Formula  Space group  System  Theory  Remark  Result
Ga2AlP3  I-4m2, no. 119  neutral Ga-on-Al antisite (Ga_Al), vs. pure elements, 30 atoms/cell  SevenNet-0 (machine-learned potential)  -  formation energy 0.5 eV
CoFe  -  (010) film, about 8 Å thick ({110} on the underlying cubic axes)  optB86b-vdW  -  magnetic moment 2.2 μB per atom
(11-20)-oriented L11 CoPt surface  -  t_film = 8.0 Å  DFT-PBEsol  -  surface energy 2.4 J/m²
Hf2ZrTiO8  I-4  Cu substituting for Ti, 1 in 4  RPBE  doubtful  net spin moment of the cell 0.000 μB; largest spin moment on one atom 0.000 μB
Te5Se  P2  (100) surface, 17.4 Å film  HSE06@PBE  -  ionization energy 5.2 eV
In2Ga6Se5S3  P3m1, no. 156  Cd dopant on a Ga site (Cd_Ga) (site 2 of 6), Cd doping level: 16.7%  DFT (LDA)  -  computed gap between filled and empty levels 0.000 eV
AlInPSb  Pmm2  -  DFT-PBEsol  -  computed band gap 0.3 eV
Ni4AgCuSn2  P4/mmm, no. 123  -  DFT-PBE  -  formation energy -0.1 eV per atom